According to r2SCAN, LiMg₂NTe in P4/mmm, no. 123 has a CBM effective mass of 0.18 m_0.